Computed values

In3AlP3As (space group Amm2), +2.4% biaxial strain in the (010) plane | r2SCAN+D3(BJ)-ATM | volume 26 Å³/atom